1. Sr2SeI2 (R-3m): derived from diffusion Monte Carlo on cohesion (with LDA's fixed nodes) and from the RPA on formation and cohesion (on r2SCAN's orbitals) RPA underestimation of the cohesive energy 0.20 eV per atom
2. alpha-P4S5: derived from diffusion Monte Carlo on cohesion (with LDA's fixed nodes) and from the RPA on formation and cohesion (on r2SCAN's orbitals) RPA underestimation of the cohesive energy 0.08 eV per atom
3. IF3 (Pnma): derived from diffusion Monte Carlo on cohesion (with LDA's fixed nodes) and from the RPA on formation and cohesion (on r2SCAN's orbitals) RPA underestimation of the cohesive energy 0.06 eV per atom
4. B2O2S (Cm, #8): derived from diffusion Monte Carlo on cohesion (with LDA's fixed nodes) and from the RPA on formation and cohesion (on r2SCAN's orbitals) RPA underestimation of the cohesive energy 0.34 eV per atom